Calculated properties

[r2SCAN meta-GGA] Ti2AlC (space group P63/mmc), Cu at the Ti position (Cu_Ti): Cu Bader charge = 0.04 e, local magnetic moment on Cu = 0.0 μB, defect relaxation volume = -3.4 Å³, minimum Cu-C distance = 2.17 Å